First-principles data

| crystal | space group | case | functional | proportion of the vibrational mode's kinetic energy localised on the hydrogen of the defect | fraction of the mode's kinetic energy on one O atom 0.98 Å from the defect H atom |
|---|---|---|---|---|---|
| indium gallium zinc oxide (InGaZnO4) | P2/m | defect pair of an In vacancy defect and a H interstitial defect (Vac_In–H_i), Ga and Zn ordered in rows, charge -2, Cs symmetry, local vibrational mode: the 3rd highest of 3, a bend or wag of H across its bond to O | r2SCAN meta-GGA | 0.89 | 0.07 |